[rev-vdW-DF2] surface reaction AlH₃* + CuI* → AlH₃I* + Cu* on an Al/Cu-terminated η2-CuAl(001) slab in the b < c < a axis setting (remark: this method puts whole depositions too far uphill): ΔE_rxn (species adsorbed separately) = 0.30 eV
[RPBE//rev-vdW-DF2] the reaction cyclo[CCH2CHCHCCH2CHCH]* + O* → cyclo[CCH2CHCHCCHCHCH]* + OH* on Rh(100) (remark: not checked against measurements): ΔE_rxn (species adsorbed separately) = -0.20 eV